Calculated properties

1. La4Ga2N [I4/mmm]: GGA-PBEsol lowest optical phonon at the zone centre (negative if imaginary) 39.30 cm⁻¹